Simulation summary

When Be-doped tetragonal (P42/nmc) Hf$_{0.5}$Zr$_{0.5}$O$_2$ with Be on 3.12% of cation sites and compensating vacancies on 1.56% of O sites (clamped to the polar phase's (001) plane at +2% biaxial strain, in its own lowest orientation, one quasi-random Zr16Hf15BeO63 cell) is calculated with r2SCAN+rVV10 (remark: the tetragonal cell is distorted, and is tetragonal only on average), the average QTAIM atomic charge of Be is 1.76 e, the average QTAIM atomic charge of Hf is 2.73 e, the average QTAIM atomic charge of Zr is 2.69 e and the average QTAIM atomic charge of O is -1.36 e.

We ran r2SCAN+rVV10 on Be-doped tetragonal (P42/nmc) ZrO$_2$ with Be on 6.25% of cation sites and compensating vacancies on 3.12% of O sites (stress-free, one quasi-random Zr30Be2O62 cell) and found that its average QTAIM atomic charge of Be is 1.77 e, its average QTAIM atomic charge of Zr is 2.69 e and its average QTAIM atomic charge of O is -1.36 e.

We ran r2SCAN+rVV10 on monoclinic P21/c HfO$_2$ with 3.12% cation-site Be doping and 1.56% of O sites vacant for charge compensation (clamped to the polar phase's (111) plane at 0% biaxial strain, in its own lowest orientation, one quasi-random Hf31BeO63 cell) (remark: the monoclinic phase is strongly distorted) and found that its average QTAIM atomic charge of Be is 1.76 e, its average QTAIM atomic charge of Hf is 2.73 e and its average QTAIM atomic charge of O is -1.37 e.